Q: What does DFT (r2SCAN) give for Sn4SbTe2 (space group #166) (no spin)?
A: The E_form is -0.13 eV atom⁻¹.

Q: What does DFT (r2SCAN) give for antiperovskite ZnCo3N (no spin)?
A: The E_form is 0.07 eV atom⁻¹.

Q: What does DFT (r2SCAN) give for Mg7Zn5O12 (space group P4/mmm)?
A: The E_form is -2.38 eV atom⁻¹.

Task: estimate the r2SCAN+rVV10 result for SnVO7P (space group #2).
Answer: E_form -2.31 eV atom⁻¹

Q: What does r2SCAN+rVV10 give for Be2CdMg2Te5 (space group #9)?
A: The E_form is -0.67 eV atom⁻¹.

Task: estimate the HSEsol result for Ba2Na2KH5Br2 (space group #139).
Answer: E_form -0.92 eV atom⁻¹

Q: What does DFT (r2SCAN) give for cesium metazirconate (space group #63)?
A: The E_form is -2.67 eV atom⁻¹.

Q: What does r2SCAN+rVV10 give for Ti2LaRaO6 (space group #221)?
A: The E_form is -3.51 eV atom⁻¹.

Task: estimate the r2SCAN+U result for NiMg5O6 (space group #38).
Answer: E_form -2.66 eV atom⁻¹

Task: estimate the B3LYP result for Cu15Si8O24I (space group #1).
Answer: E_form -1.67 eV atom⁻¹

Q: What does r2SCANh give for BiSbO3 (space group #14)?
A: The E_form is -1.30 eV atom⁻¹.

Task: estimate the DFT (PBEsol) result for Nb2MgO4 (space group #60).
Answer: E_form -2.61 eV atom⁻¹

Q: What does DFT (r2SCAN) give for Al4As6O21 (space group P-62c)?
A: The E_form is -1.88 eV atom⁻¹.

Q: What does DFT (r2SCAN) give for MoNb8TiCu8Li2Cs20Te40 (space group #5)?
A: The E_form is -0.86 eV atom⁻¹.

Task: estimate the r2SCAN+U result for VMn8Si15O40 (space group #2).
Answer: E_form -2.77 eV atom⁻¹

Task: estimate the DFT (r2SCAN) result for Ti5HfMg3O3N6 (space group #12).
Answer: E_form -2.23 eV atom⁻¹